First-principles data

## CH3Cl3Sn (Pnma), under +1.2% shear between [001] and [010]
GLLB-SC results
mh* (harmonic average over directions): 1.531 m_e

## Pb3SSe2 (P-3m1), +1.5% biaxial strain parallel to (0001), zero out-of-plane strain
DFT (LDA) results
remark: without LO-TO splitting
highest phonon wavenumber at q = 0 (without LO–TO splitting): 196 cm⁻¹

## Ag3Al3Ti2 (Pmmm)
MACE-MPA-0 (machine-learned potential) results
enthalpy of formation: -0.17 eV/atom

## CoRh3Sc2Sn2 (Fmmm)
r2SCAN+rVV10 results
DOS within ~0.2 eV of EF: 0.572 states/eV per atom

## Ba2Se3Sr2Te (I4/mmm), pressure: 6 GPa
DFT (LDA) results
electron effective mass m*: 0.32 m_e

## OTi3 (R32)
MACE-MPA-0 (machine-learned potential) results
enthalpy of formation: -1.43 eV/atom

## MoN2Ta3 (P-3m1), P-3m1 atomic arrangement with 12% mixed pairs
GAM results
remark: doubtful: it includes the strain energy of another functional's geometry
enthalpy of formation: -0.17 eV/atom

## ZnAlInS2Te2 (C2)
DFT (PBEsol) results
remark: doubtful
electron effective mass m*: 0.23 m_e

## Ag3Ga2S6Tl (I-4)
HSEsol results
electron effective mass m*: 0.17 m_e

## In2AlGa3Se6 (P-1), P-1 order with 40% unlike pairs
HSE06+D3(BJ) results
remark: doubtful: it includes the strain energy of another functional's geometry
relative energy vs. Cm ordering: 1.887 meV atom⁻¹

## AlGa2PSe3 (Cm)
M06-2X results
calculated E_gap: 4.16 eV

## HfLa2O6Sr (R-3)
hybrid DFT (HSE06) results
volume per atom: 15.8 A^3/atom

## AlBrI2 (P-1), pressure: 4 GPa
r2SCAN+D3(BJ) results
volume per atom: 31.1 A^3/atom

## Cu5Ta (P4/mmm)
ADP (force field) results
volume per atom: 12.9 A^3/atom

## CsCl-type RhIn (Pm-3m), -0.5% biaxial strain in the (110) plane
GW (G0W0@PBE) results
DOS within ~0.2 eV of EF: 0.609 states/eV per atom
mean Fermi speed: 3.700 10⁵ m/s

## Cu2F5Pd (C2/m), keeping the PdAg2F5 lattice
DFT (r2SCAN) results
calculated E_gap: 0.00 eV

## Co4Ga2MgTa (P4/mmm)
PBEsol+DMFT results
max. long-lived d moment (PM state): 0.287 Bohr magnetons
maximum instantaneous local moment of a d shell: 1.398 Bohr magnetons
mass enhancement m*/m: 1.580

## Cl2CrF4La (I4/mmm), ε_biax = +2% in the (001) plane
MACE-MPA-0 (machine-learned potential) results
volume per atom: 24.8 A^3/atom

## Pd2Si2TiZr (P-4m2)
DFT (r2SCAN) results
enthalpy of formation: -0.76 eV/atom

## CGa2Lu4 (I4/mmm)
vdW-DF-cx results
enthalpy of formation: -0.48 eV/atom

## La2AgAuO4 (P-1)
hybrid DFT (HSE06) results
remark: doubtful
mh* (harmonic average over directions): 0.860 m_e

## AlCeNi (P-62m)
AM05 results
remark: doubtful: the average over energy may be far from the value at the Fermi level itself, and can even change the other way
DOS within ~0.2 eV of EF: 1.491 states/eV per atom

## NaNbO6SnSr (F-43m)
DD-PBE0 results
calculated E_gap: 5.59 eV

## Ba4MnCuSi6 (Fmm2)
DFT (r2SCAN) results
remark: not the ground state
volume per atom: 26.0 A^3/atom